With r2SCAN meta-GGA, we obtain for Y4ZrRuRhN in C2 a formation energy of -0.8 eV per atom. With r2SCAN meta-GGA, we obtain for hexagonal TiB2 a formation energy of -1.1 eV per atom. Experimentally, it has a formation enthalpy of -71 kcal/mol (C32, hexagonal). With r²SCAN+rVV10, we obtain for monoclinic Cs6InSb3 in P21/m a formation energy of -0.6 eV per atom. Calculations on triclinic HfW24O50 in P1 with r²SCAN+U yield a formation energy of -2.0 eV per atom. Calculations on cubic Ba3Al2O5Te in P213 with r2SCAN meta-GGA yield a formation energy of -2.9 eV per atom. With r²SCAN+U, we obtain for triclinic Mn2TiO6 in P1 a formation energy of -2.3 eV per atom. With r²SCAN+rVV10, we obtain for rhombohedral ZrNb6In in R-3m a formation energy of 0.0 eV per atom. With r2SCAN meta-GGA, we obtain for monoclinic Pb2Cu2Sn2Se3S2 in C2/m a formation energy of -0.4 eV per atom. Calculations on ReTeSe in F-43m with r2SCAN meta-GGA yield a formation energy of -0.3 eV per atom. With DFT (PBEsol), we obtain for Li3NiIr5Zn in Cm a formation energy of -0.1 eV per atom. Calculations on Sr3ON4 in I4/mmm with r²SCAN+rVV10 yield a formation energy of -1.2 eV per atom. Calculations on orthorhombic Ta3GaAl in Cmmm with r²SCAN+rVV10 yield a formation energy of -0.3 eV per atom. With r²SCAN+rVV10, we obtain for monoclinic Ca2CuOI6 in C2/m (non-spin-polarized) a formation energy of -1.1 eV per atom. Calculations on cubic TaW3 in Fm-3m with r2SCAN meta-GGA yield a formation energy of -0.1 eV per atom. Calculations on monoclinic Sr2InSbO6 in P21/c with HSE06 hybrid DFT yield a formation energy of -2.2 eV per atom. With HSE06 hybrid DFT, we obtain for Ca3Al2C2O2 in R-3m a formation energy of -1.5 eV per atom. With r2SCAN meta-GGA, we obtain for monoclinic LiBa2Mg2Ga5N8 in P2/m a formation energy of -0.7 eV per atom. With vdW-DF3-opt2, we obtain for PdSnSe in Pca21 a formation energy of -0.5 eV per atom. Calculations on orthorhombic K3WN3 in Cmcm with r2SCAN meta-GGA yield a formation energy of -0.6 eV per atom. With r²SCAN+rVV10, we obtain for CoMoTe4 in P3m1 a formation energy of -0.2 eV per atom. With r2SCAN meta-GGA, we obtain for LiPdH2 in I41/amd a formation energy of -0.4 eV per atom. With r2SCAN meta-GGA, we obtain for cubic Ir2Pt6BeSi3 in F-43m a formation energy of -0.7 eV per atom. Calculations on rhombohedral Cu6Cd3Sb4Se12 in R3 with r2SCAN meta-GGA yield a formation energy of -0.3 eV per atom. With r2SCAN meta-GGA, we obtain for tetragonal LiInPb2 in P4/mmm a formation energy of -0.2 eV per atom. With r2SCAN meta-GGA, we obtain for β-MoB2 in R-3m a formation energy of -0.4 eV per atom. In experiments on MoB2 (hexagonal, P6/mmm), the formation enthalpy is -96.2 kJ/mol (298 K). Calculations on orthorhombic YCrGeO5 in Pbam with r²SCAN+U yield a formation energy of -2.8 eV per atom. With r2SCAN meta-GGA, we obtain for orthorhombic MnNiAl2 in Pmma a formation energy of -0.5 eV per atom. With r2SCAN meta-GGA, we obtain for orthorhombic MoRhSi in Pnma a formation energy of -0.6 eV per atom. Calculations on tetragonal Li2HgGeSe4 in P-42m with r2SCAN meta-GGA yield a formation energy of -0.7 eV per atom. Calculations on monoclinic Ni2RhIr2 in Cm with r²SCAN+rVV10 yield a formation energy of 0.0 eV per atom. With r2SCAN meta-GGA, we obtain for tetragonal ordered Mg0.8Cd0.2S in I4/m a formation energy of -1.5 eV per atom. With HSE06 hybrid DFT, we obtain for triclinic ordered Ga0.5Al1.5O3 in P-1 a formation energy of -2.8 eV per atom.